DFT results

interstitial H atom near the interface of a SiO2 layer on Si(110), 3.4 Å on the Si side of interface 2, coordinated by 2 Si at charge +1 and by 1 Si at charge -1 by HSE06 (remark: one site in one model; a metastable level; its depth differs with its charge; this method missed its lab check; includes rebonding) -> vertical trap level ET − EV(Si) for charge +1 → 0 1.20 eV, relaxation energy after the vertical transition from charge +1 to 0 0.27 eV, vertical trap level ET − EV(Si) for charge 0 → +1 0.69 eV, relaxation energy after the vertical transition from charge 0 to +1 0.25 eV, configuration coordinate displacement ΔQ for the +1/0 transition 6.1 amu^½ Å
O vacancy near the interface of ZrO2 on SiO2 on Si(001), in SiO2 (amorphous), 2.2 Å away from its boundary with the upper (001) side of the Si slab, interface no. 1, site with 2-fold silicon coordination by HSE06 (remark: one site in one model; one charge is only metastable; not converged with the cell's size; this method missed its lab check; includes rebonding) -> vertical trap level ET − EV(Si) for charge +2 → +1 1.37 eV, relaxation energy after the vertical transition from charge +2 to +1 2.20 eV, configuration coordinate displacement ΔQ for the +2/+1 transition 16.4 amu^½ Å
near-interface N vacancy in Si3N4/Si(111), z = 1.2 Å into a-Si3N4 (z = 0 at interface 2), bonding neighbors: 3 Si by HSE06 (remark: one site in one model; this method missed its lab check) -> vertical trap level ET − EV(Si) for charge 0 → -1 1.24 eV, relaxation energy after the vertical transition from charge 0 to -1 0.23 eV, vertical trap level ET − EV(Si) for charge -1 → 0 0.77 eV, relaxation energy after the vertical transition from charge -1 to 0 0.24 eV, configuration coordinate displacement ΔQ for the 0/-1 transition 1.5 amu^½ Å
silicon vacancy (V_Si) in the vicinity of the Si(001)-Si4O5N2 interface, 1.8 Å into Si from interface 2, 4-fold Si-coordinated site by HSE06 (remark: one site in one model; one charge is only metastable; includes a wider rearrangement of the stack; not converged with the cell's size; this method missed its lab check; includes rebonding) -> vertical trap level ET − EV(Si) for charge +1 → 0 0.25 eV, relaxation energy after the vertical transition from charge +1 to 0 0.42 eV, vertical trap level ET − EV(Si) for charge 0 → +1 0.09 eV, configuration coordinate displacement ΔQ for the +1/0 transition 13.9 amu^½ Å
Si_2O≡Si• defect near the interface of the La-doped HfO2/SiO2/Si(001) stack, 0.5 Å below the upper SiO2/Si(001) interface (interface 1), in the Si by HSE06 (remark: one site in one model; this method failed its lab check; includes rebonding) -> vertical trap level ET − EV(Si) for charge -1 → 0 0.60 eV, relaxation energy after the vertical transition from charge -1 to 0 0.52 eV, configuration coordinate displacement ΔQ for the 0/-1 transition 6.4 amu^½ Å
near-interface O vacancy in HfO2/Si(001), 1.0 Å into the amorphous HfO2 from interface 2, the lower (001) face of Si against HfO2, at a site bonded to 1 Hf + 1 Si by HSE06 (remark: one site in one model; one charge is only metastable; a lower structure may be missing; this method missed its lab check) -> vertical trap level ET − EV(Si) for charge +2 → +1 0.61 eV, relaxation energy after the vertical transition from charge +2 to +1 0.64 eV, configuration coordinate displacement ΔQ for the +2/+1 transition 5.0 amu^½ Å
near-interface N-Si2 dangling bond in the Si2N2O/Si(001) system, a-Si2N2O side of interface 1, d = 4.6 Å by HSE06 (remark: one site in one model; one charge is only metastable; this method missed its lab check) -> vertical trap level ET − EV(Si) for charge 0 → -1 0.73 eV, relaxation energy after the vertical transition from charge 0 to -1 1.03 eV, configuration coordinate displacement ΔQ for the 0/-1 transition 1.4 amu^½ Å